Calculated properties

PBEsol+DMFT at 600 K with a fixed double counting, paramagnetic run on KNi2SeTe in P4/mmm, No. 123, double counting: fixed, kelvin: 600 finished: PM-state E_gap (DMFT) = 0.0 eV, DMFT mass renormalization = 1.9, Sommerfeld coefficient γ per formula unit from DMFT = 25.6 mJ/(mol K²), largest long-time local moment (z component, paramagnetic DMFT) = 0.3 μB, maximum instantaneous local moment along a single axis (DMFT) = 1.04 μB